First-principles data

According to GGA-PBE, HfGeZr2O8 (space group P1) (-1.5% uniaxial strain along [100]) has an atomic volume of 11.5 Å^3/atom.